First-principles data

In4P3As [P3m1], (11-20) slab, 6.3 Å thick film by SOGGA => ionization potential (IP) 5.37 eV
Au2MnNb [P4/mmm], neutral gold monovacancy, 32 atoms per supercell, pure elements as reference by HSE06 (remark: doubtful: it includes the strain energy of another functional's geometry) => formation enthalpy 1.40 eV
HfSnS3Te [Cm], neutral Sn-on-S antisite (site 2 of 6), 24-atom cell by r²SCAN+D3(BJ) => average nearest-neighbor outward relaxation at the defect site 0.086 Å, largest atomic shift in the host crystal 0.783 Å
SnCs2Br4I2 [I4/mmm], (100) slab, 4.0 Å thick film by HSE06 => mean NN distance 2.918 Å, film thickness measured between the outermost atomic centers 3.710 Å, minimum nearest-neighbour distance 2.642 Å
LiBi3O4At2 [C2], Cl substituting for O, 1 in 12 by r²SCAN+D3(BJ)-ATM => theoretical widest gap in the density of states around E_F 1.230 eV, theoretical ε(lowest unoccupied) − ε(highest occupied) 0.000 eV
Fe4Zn3, (001) film, about 10 Å thick ({100} on the underlying cubic axes), with Ag for the outermost Zn by r2SCAN => DOS within ~0.2 eV of E_F 0.724 states/eV per atom, spin polarization near E_F -60.34 %, largest atomic spin magnetic moment 2.953 μ_B
ZnBaGe [P6_3/mmc], (11-20) slab, 4.4 Å thick film by r2SCAN => mean NN distance 2.679 Å, film thickness measured between the outermost atomic centers 2.488 Å, minimum nearest-neighbour distance 2.349 Å
Zr2Ti3VC6 [P4/mmm], Hf substituting for Zr, 1 in 8 by r2SCAN => DOS within ~0.4 eV of E_F 0.261 states/eV per atom